Calculated properties

| crystal | space group | case | method | remark | top zone-centre optical mode [1/cm] |
|---|---|---|---|---|---|
| CdGaAsO | R3m | - | HSE06 | without LO-TO splitting | 536 |
| ordered Ba0.5Sr0.5PtGe3 | Amm2 | -0.5% uniaxial strain along [001] | PET-MAD-S 1.6 (machine-learned potential) | without LO-TO splitting | 217 |
| CoCrO3 | R-3 | - | PBEsol | without LO-TO splitting | 613 |
| V3Pb | Cmcm | on the lattice of Ti3Pb | r2SCAN | without LO-TO splitting | 274 |
| IrClBr3 | Cc | - | rVV10 | doubtful; without LO-TO splitting | 318 |
| Mg3Nb2O8 | R-3m | on the lattice of Mg3V2O8 | r2SCAN | without LO-TO splitting | 911 |
| CaIrSn | P4/nmm | at 4.5 GPa | r2SCAN | without LO-TO splitting | 230 |
| SrNiCl6 | R-3m | - | HSE06 | doubtful: it relaxed to a cell whose proportions differ from the given one's by over 8%; without LO-TO splitting | 362 |
| PtCu2Al | F-43m | - | SevenNet-0 (machine-learned potential) | without LO-TO splitting | 234 |
| NaYSeTe | R3m | - | PBEsol | without LO-TO splitting | 203 |
| LaHfAs | P4/nmm | - | PET-MAD-S 1.6 (machine-learned potential) | without LO-TO splitting | 178 |
| ordered PtSe1.5Te0.5 | P3m1 | - | optPBE-vdW | without LO-TO splitting | 205 |